DFT results

formula, system, method, remark, result
"rearranged form of bare monoclinic HfO2(001), then modified (added HCl: 2.8 per nm²)", "recoil ejection of HfCl from the surface, HfCl with 5 Hf-O bonds to the surface given a translational kick straight out along the normal, its Hf starting 2.05 Å under the highest atom, in a 1.06 nm² cell at 0 K", PBEsol on r2SCAN geometries, not checked against measurements, single-point removal energy of neutral HfCl with no geometry optimization 19.79 eV
"reconstructed a-SiO2 surface with free OH groups, further modified with 0.7 HF per nm²", "recoil ejection of F from the surface, fluorine at the very top of the slab, attached through 1 F–Si bond, recoiling perpendicularly outward, 0 K, 1.45 nm² cell", r2SCAN, not checked against measurements; a learned potential made the glass, "unrelaxed binding energy of F (cost of removal as a neutral atom, all atoms fixed) 7.07 eV"